Relaxed structures from a DFT study of MoOF2 adsorbed on Mo(110) precovered with 10.7 O per nm²

They can include metastable forms and reference structures, such as a clean host or a free molecule. Learned potentials proposed many of the starting structures, and made any amorphous part.

A slab (F2Mo65O13), relaxed in rev-vdW-DF2 with the first 32 atoms held:
80
Lattice="10.9074 0 0 -3.6358 10.2836 0 0 0 22.5" pbc="T T F"
Mo 0 0 6
Mo 2.727 0 6
Mo 5.454 0 6
Mo 8.181 0 6
Mo -0.909 2.571 6
Mo 1.818 2.571 6
Mo 4.545 2.571 6
Mo 7.272 2.571 6
Mo -1.818 5.142 6
Mo 0.909 5.142 6
Mo 3.636 5.142 6
Mo 6.363 5.142 6
Mo -2.727 7.713 6
Mo 0 7.713 6
Mo 2.727 7.713 6
Mo 5.454 7.713 6
Mo 0.909 1.285 8.226
Mo 3.636 1.285 8.226
Mo 6.363 1.285 8.226
Mo 9.089 1.285 8.226
Mo 0 3.856 8.226
Mo 2.727 3.856 8.226
Mo 5.454 3.856 8.226
Mo 8.181 3.856 8.226
Mo -0.909 6.427 8.226
Mo 1.818 6.427 8.226
Mo 4.545 6.427 8.226
Mo 7.272 6.427 8.226
Mo -1.818 8.998 8.226
Mo 0.909 8.998 8.226
Mo 3.636 8.998 8.226
Mo 6.363 8.998 8.226
Mo 7.255 2.582 10.441
Mo 1.786 10.266 10.414
Mo 2.694 0.008 10.48
Mo 8.134 0.041 10.476
Mo 10.849 0.037 10.497
Mo 1.793 2.594 10.466
Mo 4.528 2.575 10.466
Mo 9.963 2.598 10.485
Mo 0.909 5.163 10.471
Mo 3.624 5.156 10.464
Mo 6.341 5.151 10.473
Mo 9.078 5.166 10.455
Mo -0.025 7.72 10.473
Mo 2.719 7.72 10.484
Mo 5.428 7.73 10.455
Mo 8.145 7.729 10.494
Mo 5.47 3.905 12.648
Mo 3.484 1.26 12.651
Mo 6.194 1.252 12.684
Mo 0.778 1.361 12.713
Mo 2.737 3.853 12.742
Mo -0.045 3.974 12.697
Mo 8.159 3.962 12.67
Mo 4.535 6.447 12.739
Mo -0.97 6.516 12.721
Mo 1.751 6.456 12.719
Mo 7.226 6.58 12.657
Mo 0.798 9.007 12.698
Mo 3.542 9.001 12.651
Mo -1.943 9.088 12.741
Mo 6.196 9.135 12.729
Mo 8.908 1.413 12.834
O 2.276 2.221 13.888
O -0.495 2.344 13.867
O 1.395 4.807 13.892
O 4.149 4.782 13.878
O -1.388 4.88 13.886
O -2.318 7.439 13.893
O 0.436 7.385 13.914
O 3.189 7.391 13.864
O 5.907 7.477 13.876
O 2.257 9.896 13.878
O -3.313 10.018 13.904
O -0.503 9.951 13.895
O 6.771 4.187 14.305
Mo 6.885 2.384 14.749
F 8.43 1.152 14.976
F 6.105 1.686 16.292
